Calculated properties

With transition-state theory on rev-vdW-DF2//r²SCAN+rVV10, we obtain for the reaction GeH4(g) + Cl* → H* + GeH3Cl(g) (exchange with a surface group; the two bonds swap partners) at a surface Ge atom on chlorine-passivated germanium (001) surface with 2×1 periodicity (2.56 nm² cell) (remark: not checked against measurements) a log10 of the rate of crossing the barrier in s⁻¹ (from the gas at 1 Torr, per free site, 300 °C) of -6.5, a log10 of the rate of crossing the barrier in s⁻¹ (from the gas at 1 Torr, per free site, 400 °C) of -5.1 and a log10 of the rate of crossing the barrier in s⁻¹ (from the gas at 1 Torr, per free site, 500 °C) of -4.0.

With transition-state theory on RPBE//r²SCAN+rVV10, we obtain for the etch step (*Ge)2(*GeH)SiF + HF(g) → (*Ge)2SiF2 + *GeH2 (HF breaking the Si-Ge dimer bond; Ge in place of three of the site's Si neighbours) on Si(100)-(2×1) passivated with one H per dimer atom (two per dimer) (1.18 nm² cell) (remark: r2SCAN+rVV10 missed its lab check on barriers) a log10 of the rate of crossing the barrier in s⁻¹ (from the gas at 1 Torr, per free site, 25 °C) of -18.9, a log10 of the rate of crossing the barrier in s⁻¹ (from the gas at 1 Torr, per free site, 250 °C) of -9.4 and a log10 of the rate of crossing the barrier in s⁻¹ (from the gas at 1 Torr, per free site, 600 °C) of -4.3.

Calculations on the etch step NF3(g) → F (on 1 Al) + NF2 (on 1 O) (NF3 breaking its N-F bond) on pristine α-Al2O3(0001) (1.37 nm² cell) with transition-state theory on RPBE//r²SCAN+rVV10 (remark: not checked against measurements; a lower path may exist) yield a log10 of the rate of crossing the barrier in s⁻¹ (from the gas at 1 Torr, per free site, 25 °C) of -2.2, a log10 of the rate of crossing the barrier in s⁻¹ (from the gas at 1 Torr, per free site, 250 °C) of -0.3 and a log10 of the rate of crossing the barrier in s⁻¹ (from the gas at 1 Torr, per free site, 600 °C) of 0.9.

Calculations on the reaction O-SiMe2(NMe2)* + NH2 → O-SiMe2(NMeCH2)* + NH3 (hydrogen abstraction by a radical; following O-H* + SiMe2(NMe2)2 → O-SiMe2(NMe2)* + HNMe2; the grafted Si is bonded to one O of the surface) on α-cristobalite SiO2(101) with single silanols (one OH per surface Si) at 4.9 per nm² (1.63 nm² cell) with transition-state theory on ωB97M-V//r²SCAN+rVV10 with a CCSD(T) cluster correction (remark: not checked against measurements; depends on whether the radical takes a hydrogen bond) yield a log10 of the rate of crossing the barrier in s⁻¹ (from the gas at 1 Torr, per free site, 100 °C) of -0.4, a log10 of the rate of crossing the barrier in s⁻¹ (from the gas at 1 Torr, per free site, 200 °C) of 0.4, a log10 of the rate of crossing the barrier in s⁻¹ (from the gas at 1 Torr, per free site, 300 °C) of 0.9 and a log10 of the rate of crossing the barrier in s⁻¹ (from the gas at 1 Torr, per free site, 400 °C) of 1.3.

Calculations on the reaction CH4(g) + H* → CH3* + H2(g) (exchange with a surface group; the two bonds swap partners) at a surface Si atom at a step's edge on stepped H-terminated 4H-SiC(000-1) surface with bilayer-high steps (2.62 nm² cell) with transition-state theory on RPBE//r²SCAN+rVV10 (remark: not checked against measurements) yield a log10 of the rate of crossing the barrier in s⁻¹ (from the gas at 1 Torr, per free site, 1100 °C) of -9.9, a log10 of the rate of crossing the barrier in s⁻¹ (from the gas at 1 Torr, per free site, 1350 °C) of -7.7 and a log10 of the rate of crossing the barrier in s⁻¹ (from the gas at 1 Torr, per free site, 1600 °C) of -6.1.

Calculations on the reaction SiH3CH3(g) → SiH2CH3* + H* (dissociative adsorption) at the two atoms of one dimer (bare Si and bare Si) on clean Si(001)-(2×1) with one top-layer Sb neighbour that is not bonded to the reaction site, at the nearest like site (2.36 nm² cell) with transition-state theory on rev-vdW-DF2//r²SCAN+rVV10 (remark: r2SCAN+rVV10 missed its lab check on barriers) yield a log10 of the rate of crossing the barrier in s⁻¹ (from the gas at 1 Torr, per free site, 400 °C) of 2.3, a log10 of the rate of crossing the barrier in s⁻¹ (from the gas at 1 Torr, per free site, 600 °C) of 2.2, a log10 of the rate of crossing the barrier in s⁻¹ (from the gas at 1 Torr, per free site, 800 °C) of 2.2, a log10 of the rate of crossing the barrier in s⁻¹ (from the gas at 1 Torr, per free site, 1000 °C) of 2.2, a log10 of the rate constant of crossing the barrier in s⁻¹ (from the adsorbed state, 400 °C) of 9.6 and a log10 of the rate constant of crossing the barrier in s⁻¹ (from the adsorbed state, 600 °C) of 10.1.

Calculations on the ligand transfer Cl* + HCOOH → HCOO* + HCl, which hands HCOO to a top Zn atom (originally bonded to 4 Cl) on (100)-oriented δ-ZnCl2 surface (1.82 nm² cell) with transition-state theory on ωB97M-V//r²SCAN+rVV10 (remark: r2SCAN+rVV10 missed its lab check on barriers; a lower path may exist) yield a log10 of the rate of crossing the barrier in s⁻¹ (from the gas at 1 Torr, per free site, 150 °C) of -7.0, a log10 of the rate of crossing the barrier in s⁻¹ (from the gas at 1 Torr, per free site, 250 °C) of -5.4, a log10 of the rate of crossing the barrier in s⁻¹ (from the gas at 1 Torr, per free site, 350 °C) of -4.3, a log10 of the rate constant of crossing the barrier in s⁻¹ (from the adsorbed state, 150 °C) of -0.5, a log10 of the rate constant of crossing the barrier in s⁻¹ (from the adsorbed state, 250 °C) of 1.9 and a log10 of the rate constant of crossing the barrier in s⁻¹ (from the adsorbed state, 350 °C) of 3.6.

Calculations on the reaction SiH3CH3(g) → SiH2CH3* + H* (dissociative adsorption; SiH2CH3 goes to the Ge atom and H to the Si atom) at neighbouring atoms of two dimers in one row (bare Si and bare Ge) on clean Si(001)-(2×1) surface (2.36 nm² cell) with transition-state theory on rev-vdW-DF2//r²SCAN+rVV10 (remark: r2SCAN+rVV10 missed its lab check on barriers; a state with two lone dangling bonds may have a lower, spin-polarized form) yield a log10 of the rate of crossing the barrier in s⁻¹ (from the gas at 1 Torr, per free site, 400 °C) of 1.2, a log10 of the rate of crossing the barrier in s⁻¹ (from the gas at 1 Torr, per free site, 600 °C) of 1.4, a log10 of the rate of crossing the barrier in s⁻¹ (from the gas at 1 Torr, per free site, 800 °C) of 1.6, a log10 of the rate of crossing the barrier in s⁻¹ (from the gas at 1 Torr, per free site, 1000 °C) of 1.7, a log10 of the rate constant of crossing the barrier in s⁻¹ (from the adsorbed state, 400 °C) of 8.2 and a log10 of the rate constant of crossing the barrier in s⁻¹ (from the adsorbed state, 600 °C) of 9.1.

With transition-state theory on HSE06-D3(BJ)//r²SCAN+rVV10 with a ωB97M-V cluster correction, we obtain for the reaction N-H* + SiH2Cl2 → N-SiHCl2* + H2 (first ligand exchange) on β-Si3N4(0001) slab with 6.0 NH2 and 6.0 NH surface sites per nm² (1.50 nm² cell) (remark: r2SCAN+rVV10 missed its lab check on barriers; other bonds change too) a log10 of the rate of crossing the barrier in s⁻¹ (from the gas at 1 Torr, per free site, 100 °C) of -9.4, a log10 of the rate of crossing the barrier in s⁻¹ (from the gas at 1 Torr, per free site, 200 °C) of -7.3, a log10 of the rate of crossing the barrier in s⁻¹ (from the gas at 1 Torr, per free site, 300 °C) of -6.0, a log10 of the rate of crossing the barrier in s⁻¹ (from the gas at 1 Torr, per free site, 400 °C) of -5.0, a log10 of the rate constant of crossing the barrier in s⁻¹ (from the adsorbed state, 100 °C) of -5.6 and a log10 of the rate constant of crossing the barrier in s⁻¹ (from the adsorbed state, 200 °C) of -1.9.

With transition-state theory on r²SCAN+rVV10, we obtain for the reaction H2(g) + Cl* → H* + HCl(g) (exchange with a surface group; the two bonds swap partners) at a surface Si atom on Cl-terminated Si0.75Ge0.25(001)-(2×1) at the in-plane lattice parameter of Si (−1.0% strain) (2.36 nm² cell) (remark: not checked against measurements; one random arrangement of the alloy) a log10 of the rate of crossing the barrier in s⁻¹ (from the gas at 1 Torr, per free site, 400 °C) of -10.6, a log10 of the rate of crossing the barrier in s⁻¹ (from the gas at 1 Torr, per free site, 600 °C) of -7.2, a log10 of the rate of crossing the barrier in s⁻¹ (from the gas at 1 Torr, per free site, 800 °C) of -5.0 and a log10 of the rate of crossing the barrier in s⁻¹ (from the gas at 1 Torr, per free site, 1000 °C) of -3.5.

With transition-state theory on rev-vdW-DF2//r²SCAN+rVV10, we obtain for the reaction O-TiCl3* + H2O → O-TiCl2(OH)* + HCl (co-reactant's ligand exchange; following O-H* + TiCl4 → O-TiCl3* + HCl; the grafted Ti is bonded to one O and one OH of the surface) on amorphous InGaZnO4 with 6.9×10¹⁴ OH/cm² (1.16 nm² cell) (remark: r2SCAN+rVV10 missed its lab check on barriers; one patch of a glass that a learned potential made; the products lie above the transition state) a log10 of the rate of crossing the barrier in s⁻¹ (from the gas at 1 Torr, per free site, 100 °C) of 2.7, a log10 of the rate of crossing the barrier in s⁻¹ (from the gas at 1 Torr, per free site, 200 °C) of 2.5, a log10 of the rate of crossing the barrier in s⁻¹ (from the gas at 1 Torr, per free site, 300 °C) of 2.4, a log10 of the rate of crossing the barrier in s⁻¹ (from the gas at 1 Torr, per free site, 400 °C) of 2.4, a log10 of the rate constant of crossing the barrier in s⁻¹ (from the adsorbed state, 100 °C) of 5.2 and a log10 of the rate constant of crossing the barrier in s⁻¹ (from the adsorbed state, 200 °C) of 6.9.

With transition-state theory on rev-vdW-DF2//r²SCAN+rVV10, we obtain for the reaction Ga(CH3)3(g) + H* → Ga(CH3)2* + CH4(g) (exchange with a surface group; the molecule's C atom bonds to the surface group's H atom, and the rest of the molecule stays on the surface) at a surface N adatom on GaN(0001)-2×2, N adatom structure, H-covered (1.05 nm² cell) (remark: not checked against measurements; a lower path may exist) a log10 of the rate of crossing the barrier in s⁻¹ (from the gas at 1 Torr, per free site, 700 °C) of -2.6, a log10 of the rate of crossing the barrier in s⁻¹ (from the gas at 1 Torr, per free site, 900 °C) of -1.9 and a log10 of the rate of crossing the barrier in s⁻¹ (from the gas at 1 Torr, per free site, 1100 °C) of -1.5.

Calculations on the etch step (*NH)(*O)SiF2 + H2O(g) → (*NH)SiF2(OH) + *OH (H2O breaking the Si-O back bond; once the site has reacted with 1 HF) on amorphous Si2N2O surface bearing 1.7 NH2 groups, 3.4 OH groups and 3.4 NH groups per square nanometer (at the Si that starts bonded to F at 1.58, F at 1.60, O at 1.62 and N at 1.68 Å, whose 1.62 Å bond breaks, 1.18 nm² cell) with transition-state theory on RPBE//r²SCAN+rVV10 (remark: r2SCAN+rVV10 missed its lab check on barriers; a higher saddle may lie on the way; its edge-sharing tetrahedra may be unusually reactive; one patch of a glass that a learned potential made; one site of one small amorphous model; the surface is metastable, as it has a lower form) yield a log10 of the rate of crossing the barrier in s⁻¹ (from the gas at 1 Torr, per free site, 25 °C) of -27.2, a log10 of the rate of crossing the barrier in s⁻¹ (from the gas at 1 Torr, per free site, 250 °C) of -14.9, a log10 of the rate of crossing the barrier in s⁻¹ (from the gas at 1 Torr, per free site, 600 °C) of -8.2 and a log10 of the rate constant of crossing the barrier in s⁻¹ (from the adsorbed state, 25 °C) of -18.8.

Calculations on the reaction N-AlMe2* + N → N-AlMe(CH2)* + NH (hydrogen abstraction by a radical; following N-H* + AlMe3 → N-AlMe2* + CH4; the grafted Al is bonded to one N and one NH2 of the surface) on (10-10)-oriented AlN functionalized with a single NH2 at every surface Al site and a single H at every surface N site (0.93 nm² cell) with transition-state theory on rev-vdW-DF2//r²SCAN+rVV10 (remark: not checked against measurements) yield a log10 of the rate of crossing the barrier in s⁻¹ (from the gas at 1 Torr, per free site, 100 °C) of 0.4, a log10 of the rate of crossing the barrier in s⁻¹ (from the gas at 1 Torr, per free site, 200 °C) of 1.4, a log10 of the rate of crossing the barrier in s⁻¹ (from the gas at 1 Torr, per free site, 300 °C) of 2.0, a log10 of the rate of crossing the barrier in s⁻¹ (from the gas at 1 Torr, per free site, 400 °C) of 2.5 and a log10 of the rate constant of crossing the barrier in s⁻¹ (from the adsorbed state, 100 °C) of 6.3.

Calculations on the reaction PH3(g) + H* → PH2* + H2(g) (exchange with a surface group; the molecule's H atom bonds to the surface group's H atom, and the rest of the molecule stays on the surface) at a surface P atom on H-covered GaP(001)-2×2 (one H on each dimer, 1.18 nm² cell) with transition-state theory on HSE06-D3(BJ)//r²SCAN+rVV10 (remark: not checked against measurements) yield a log10 of the rate of crossing the barrier in s⁻¹ (from the gas at 1 Torr, per free site, 400 °C) of -9.8, a log10 of the rate of crossing the barrier in s⁻¹ (from the gas at 1 Torr, per free site, 550 °C) of -7.6, a log10 of the rate of crossing the barrier in s⁻¹ (from the gas at 1 Torr, per free site, 700 °C) of -6.0, a log10 of the rate constant of crossing the barrier in s⁻¹ (from the adsorbed state, 400 °C) of -3.4, a log10 of the rate constant of crossing the barrier in s⁻¹ (from the adsorbed state, 550 °C) of -0.8 and a log10 of the rate constant of crossing the barrier in s⁻¹ (from the adsorbed state, 700 °C) of 1.1.

Calculations on the ligand transfer F* + SnCl4 → Cl* + SnFCl3, which hands Cl to a top Zn atom (originally bonded to 4 F and 1 O) on fluorinated (10-10) facet of wurtzite-phase ZnO carrying 11.9 F per square nanometre (1.34 nm² cell) with transition-state theory on rev-vdW-DF2//r²SCAN+rVV10 (remark: r2SCAN+rVV10 missed its lab check on barriers; a higher saddle may lie on the way; much of the barrier may be the way back from a partly reacted state; the products lie above the transition state; the surface is metastable, as it has a lower form) yield a log10 of the rate of crossing the barrier in s⁻¹ (from the gas at 1 Torr, per free site, 150 °C) of 0.2, a log10 of the rate of crossing the barrier in s⁻¹ (from the gas at 1 Torr, per free site, 250 °C) of 0.3, a log10 of the rate of crossing the barrier in s⁻¹ (from the gas at 1 Torr, per free site, 350 °C) of 0.3, a log10 of the rate constant of crossing the barrier in s⁻¹ (from the adsorbed state, 150 °C) of 5.3, a log10 of the rate constant of crossing the barrier in s⁻¹ (from the adsorbed state, 250 °C) of 6.6 and a log10 of the rate constant of crossing the barrier in s⁻¹ (from the adsorbed state, 350 °C) of 7.6.

Calculations on the etch step HF(g) → F (on 1 Ir) + H (on 1 O) (HF splitting its H-F bond, starting over Ir and O) on Ir(111), with a quarter layer of O in fcc hollows (2×2) (1.02 nm² cell) with transition-state theory on r²SCAN+rVV10 (remark: not checked against measurements) yield a log10 of the rate of crossing the barrier in s⁻¹ (from the gas at 1 Torr, per free site, 250 °C) of 4.4, a log10 of the rate of crossing the barrier in s⁻¹ (from the gas at 1 Torr, per free site, 600 °C) of 3.7, a log10 of the rate constant of crossing the barrier in s⁻¹ (from the adsorbed state, 25 °C) of 9.3, a log10 of the rate constant of crossing the barrier in s⁻¹ (from the adsorbed state, 250 °C) of 10.3 and a log10 of the rate constant of crossing the barrier in s⁻¹ (from the adsorbed state, 600 °C) of 10.8.